First-principles data

compound  space group  method  net spin moment [Bohr magnetons per atom]
CaMg₂P₂  P3̄m1  r²SCAN+rVV10  0.00
CdSb₂  P4₁2₁2  r²SCAN+rVV10  0.00